First-principles data

| compound | symmetry | case | method | remark | result |
|---|---|---|---|---|---|
| (110)-oriented tetragonal TaTiVC<sub>3</sub> surface | #107 | film 6.5 angstroms in thickness | PBEsol | - | near-Fermi-level density of states (DOS, window half-width ≈ 0.2 eV) 0.333 states/eV per atom |
| (11-20)-oriented rhombohedral Ge<sub>2</sub>STe surface | #160 | film 8.0 angstroms in thickness | PBE | doubtful: it includes the strain energy of another functional's geometry | E<sub>surf</sub> 0.11 J m⁻² |
| (11-20)-oriented hexagonal Ni<sub>2</sub>PtFe surface | #187 | film 7.9 angstroms in thickness | PBE | - | E<sub>surf</sub> 1.95 J m⁻² |
| (001)-oriented orthorhombic nickel germanide surface | #62 | film 5.8 angstroms in thickness | PBE | - | near-Fermi-level density of states (DOS, window half-width ≈ 0.2 eV) 0.566 states/eV per atom |
| rhombohedral Ti<sub>6</sub>Hf<sub>2</sub>C<sub>5</sub> | #166 | - | r²SCAN | - | density 6.933 g/cc; average nearest-neighbor distance ⟨d<sub>NN</sub>⟩ 2.139 Å; lattice constant a 6.230 Å; cell parameter along the c axis 15.05 Å; avg. distance from Hf to its 3 NNs 2.223 Å; avg. distance from Ti to its 3 NNs 2.135 Å |
| orthorhombic Ti<sub>3</sub>HfN<sub>4</sub> | #47 | neutral hafnium vacancy (V<sub>Hf</sub>), 32-atom supercell, referenced to the pure elements | PBEsol | - | ΔE<sub>f</sub> 3.86 eV |
| (0001)-oriented rhombohedral Cu<sub>3</sub>InO<sub>2</sub> surface | #166 | film 6.5 angstroms in thickness | PBEsol | - | average nearest-neighbor distance ⟨d<sub>NN</sub>⟩ 1.911 Å; distance between the top and bottom atomic planes of the slab 4.035 Å; shortest nearest-neighbor distance 1.818 Å |
| (110)-oriented orthorhombic MoTiSi<sub>4</sub> surface | #22 | film 6.1 angstroms in thickness | r²SCAN | - | calculated bandgap energy 0.00 eV |
| Cu | - | (110) film, about 9 Å thick, with Ni for the outermost Cu | LDA | - | magnetic moment 0.08 μB per atom |
| trigonal GaInP<sub>2</sub> | #156 | - | LAK | doubtful: it includes the strain energy of another functional's geometry | ΔE<sub>f</sub> -0.46 eV per atom |
| rhombohedral Ti<sub>8</sub>C<sub>5</sub> | #166 | substitutional hafnium on the titanium site (Hf<sub>Ti</sub>) (3-fold site), 1/16 substitution | LDA | doubtful: the average over energy may be far from the value at the Fermi level itself, and can even change the other way | near-Fermi-level density of states (DOS, window half-width ≈ 0.4 eV) 0.515 states/eV per atom |
| zinc-blende SiGe | F-43m | (110) surface, 7.9 Å film, hydrogen-capped | optB88-vdW | doubtful: it includes the strain energy of another functional's geometry | excess energy per unit surface area vs. the bulk and free H<sub>2</sub> molecules 0.266 J m⁻² |